Computed values

Co2Pd3Ni4(110) surface (C2/m), film thickness 10.2 Å
functional: r²SCAN
surface energy per unit area: 2.15 J/m²

AlGe13C2 (P1), large pair separation
functional: HSE06
density of electronic states g(E) within roughly 0.4 eV on either side of the Fermi level: 0.118 states/eV per atom

Ir2PtNiAl4 (P4mm)
functional: MACE-MPA-0 (machine-learned potential)
G_H: 70.32 GPa
E_Hill: 190.6 GPa
C11: 301.1 GPa
C12: 168.2 GPa
C13: 199.7 GPa
C33: 238.2 GPa

Zr5CoPb3 (P6_3/mcm), Al substitutional on Co, 1/4 substitution
functional: r²SCAN
density of electronic states g(E) within roughly 0.4 eV on either side of the Fermi level: 0.779 states/eV per atom

MgZr5ScSn (Amm2)
functional: HSE06
heat of formation: -0.18 eV/atom

Mg3ZnMo4O16 (C2)
functional: HSE06
volume per atom: 10.9 Å³/atom

UPd2Ga (Pnma), Nb substitutional on U, dopant: Nb, 25%
functional: PBEsol
density of electronic states g(E) within roughly 0.4 eV on either side of the Fermi level: 1.548 states/eV per atom
spin polarization near E_F: 59.10 %
total magnetic moment per cell: 6.276 μB
maximum local spin moment: 1.886 μB

MgAu3Zn4 (C2/m)
functional: r2SCAN+SOC
density of electronic states g(E) within roughly 0.2 eV on either side of the Fermi level: 0.218 states/eV per atom